DFT results

Calculations on Ca5SSe4 (Immm) with DFT-PBEsol yield a formation energy of -2.1 eV per atom.